{"compound": "amorphous InGaZnO4", "system": "O atom (neighbours In at 2.16 Å (which has 6 O), In at 2.19 Å (6 O), In at 2.20 Å (4 O), In at 2.24 Å (6 O); 3.47 Å from the defect) at interstitial H (charge -1; as H on metal; nearest metals Zn at 1.8 Å, In at 1.8 Å, In at 2.6 Å, In at 3.2 Å and Ga at 3.3 Å)", "method": "LAK on r2SCAN geometries", "remark": "such values missed their lab check; a learned potential made the glass; usually not the lowest form at this charge; includes a lasting rearrangement of the glass", "NQCC C_Q for ¹⁷O [MHz]": -0.98, "quadrupolar asymmetry parameter η_Q": 0.39}